| crystal | system | functional | remark | result |
|---|---|---|---|---|
| OH on Se's site in free-standing monolayer PdSe2 (pentagonal) | - | r2SCAN+rVV10 | not checked against measurements | formation energy when neutral (from O2 gas, H2 gas and solid Se) -0.48 eV |
| hydroxylated HfO2(-111) in the monoclinic phase, with terminal OH at 2.3 per nm², bridging OH at 2.3 per nm² and H2O at 2.3 per nm² | etch step *Hf + *OH + HCl(g) + H2O(g) → *Hf-Cl + H2O(g) + H2O(g) (HCl turning OH into H2O, with H2O as the proton's relay), 1.31 nm² cell | HSE06-D3(BJ)//r2SCAN+rVV10 | not checked against measurements; no saddle was found; the barrier from the intact adsorbed state is unknown | overall energy barrier, desorption included (largest energy rise from any state to any later state) 1.51 eV |
| Langmuir–Hinshelwood step MoO2Cl2* + AlH3* → AlH3Cl* + MoO2Cl* on Mo(110) | - | harmonic transition-state theory on RPBE//rev-vdW-DF2 | a bond is so stretched that an adsorbate may be little more than its pieces; only an estimate, as no saddle converged | lg(k_rev/s⁻¹) at 300 °C, site-normalised, unit coverages -4.3 |
| the (30-32)[1-210] symmetric tilt grain boundary in hcp Zr | - | DFT (PBEsol) | not checked against measurements; a lower structure may exist; may depend on the cell's size | ideal work of separation 3.16 J/m² |